Calculated properties

HISS run on Sc2PBi (P63/mmc) finished: electronic DOS in a window of about ±0.2 eV centered on the Fermi energy = 0.184 states/eV per atom, isotropic shear modulus μ (Hill approximation) = 52.83 GPa, E_Hill = 131.2 GPa, second-order elastic constant C11 = 136.9 GPa, second-order elastic constant C12 = 46.76 GPa, second-order elastic constant C13 = 61.71 GPa
BEEF-vdW run on Sb2GeS (I-42d) finished: electronic DOS in a window of about ±0.2 eV centered on the Fermi energy = 0.577 states/eV per atom
AM05 run on YAlB (#63), on the lattice of YAlC finished: electronic DOS in a window of about ±0.2 eV centered on the Fermi energy = 0.568 states/eV per atom
LDA run on AuInSn (#131) finished: electronic DOS in a window of about ±0.2 eV centered on the Fermi energy = 0.331 states/eV per atom
r2SCAN run on CaGeC (#129) finished: electronic DOS in a window of about ±0.2 eV centered on the Fermi energy = 0.213 states/eV per atom, direction-averaged ωp = 2.374 eV, ab-plane unscreened plasma frequency = 2.332 eV, intraband plasma frequency ωp (E ∥ c) = 2.457 eV, orientation-averaged ρλ product = 41.70 10⁻¹⁶ Ω m², basal-plane ρλ = 43.29 10⁻¹⁶ Ω m²
HISS run on La₃RuZn₂ (#123), -0.8% biaxial strain in the (001) plane finished: electronic DOS in a window of about ±0.2 eV centered on the Fermi energy = 0.800 states/eV per atom, E(ε) − E(0) = 0.634 meV atom⁻¹, average in-plane stress (tensile positive) = -0.657 GPa
WC run on MnNiPtAl (#216) finished: electronic DOS in a window of about ±0.2 eV centered on the Fermi energy = 0.590 states/eV per atom, average vF = 5.031 10⁵ m/s, spin polarisation of the electronic states near the Fermi level = -29.79 %, largest atomic spin magnetic moment = 3.487 μ_B
WC run on NbAgCo₄ (#216), on the lattice of NbAgCu4 finished: electronic DOS in a window of about ±0.2 eV centered on the Fermi energy = 1.474 states/eV per atom, spin polarisation of the electronic states near the Fermi level = -60.38 %, largest atomic spin magnetic moment = 1.152 μ_B
WC run on AgTlSe2 (R-3m), +2.4% biaxial strain in the (11-20) plane, other dimensions held finished: electronic DOS in a window of about ±0.2 eV centered on the Fermi energy = 0.689 states/eV per atom, average vF = 5.202 10⁵ m/s
LDA run on D022 VNi3 (I4/mmm), -1.5% biaxial strain in the (001) plane finished: electronic DOS in a window of about ±0.2 eV centered on the Fermi energy = 0.688 states/eV per atom, average vF = 2.755 10⁵ m/s
LDA run on Cu₃Au₂Sn (#12), -1% biaxial strain in the (010) plane (remark: doubtful: it relaxed to a cell whose proportions differ from the given one's by over 8%) finished: electronic DOS in a window of about ±0.2 eV centered on the Fermi energy = 0.277 states/eV per atom, E(ε) − E(0) = 0.499 meV atom⁻¹, average in-plane stress (tensile positive) = -0.596 GPa
HSE06 run on V₄InSnC₂ (#187) finished: electronic DOS in a window of about ±0.2 eV centered on the Fermi energy = 0.486 states/eV per atom
vdW-DF-cx run on 1T-titanium(IV) sulfide finished: electronic DOS in a window of about ±0.2 eV centered on the Fermi energy = 0.183 states/eV per atom, average vF = 2.999 10⁵ m/s
PBEsol run on CaCu4In (F-43m) finished: electronic DOS in a window of about ±0.2 eV centered on the Fermi energy = 0.478 states/eV per atom, direction-averaged ωp = 5.081 eV, orientation-averaged ρλ product = 11.42 10⁻¹⁶ Ω m²
r2SCAN run on CaRh₄P₃ (#123) finished: electronic DOS in a window of about ±0.2 eV centered on the Fermi energy = 0.343 states/eV per atom
r2SCAN run on Cd₂Sn₂SSe₂Te (#25), on the lattice of Sn2Pb2SSe2Te finished: electronic DOS in a window of about ±0.2 eV centered on the Fermi energy = 0.191 states/eV per atom
PBEsol+SOC run on NbMoPd (#129), -2% biaxial strain in the (001) plane finished: electronic DOS in a window of about ±0.2 eV centered on the Fermi energy = 0.667 states/eV per atom
optB88-vdW run on Ca₃IrC₄ (#12) finished: electronic DOS in a window of about ±0.2 eV centered on the Fermi energy = 0.252 states/eV per atom
r²SCAN+D4 run on rock-salt InSe (Fm-3m) finished: electronic DOS in a window of about ±0.2 eV centered on the Fermi energy = 0.483 states/eV per atom, average vF = 8.417 10⁵ m/s
AM05 run on ScP₂ (#191) finished: electronic DOS in a window of about ±0.2 eV centered on the Fermi energy = 0.479 states/eV per atom, average vF = 8.126 10⁵ m/s
rSCAN run on ordered Mg₀.₇₅Zn₀.₂₅Au (#123) finished: electronic DOS in a window of about ±0.2 eV centered on the Fermi energy = 0.264 states/eV per atom
vdW-DF3-opt2 run on Cu₂Al (#225) finished: electronic DOS in a window of about ±0.2 eV centered on the Fermi energy = 0.387 states/eV per atom, average vF = 11.10 10⁵ m/s
HSE06 run on WSi₃C₄ (#38), -4.5% biaxial strain in the (001) plane, other dimensions held finished: electronic DOS in a window of about ±0.2 eV centered on the Fermi energy = 0.122 states/eV per atom, E(ε) − E(0) = 80.08 meV atom⁻¹, average in-plane stress (tensile positive) = -28.35 GPa
HSE06 run on Pb4GeSn3 (P-43m) finished: electronic DOS in a window of about ±0.2 eV centered on the Fermi energy = 0.118 states/eV per atom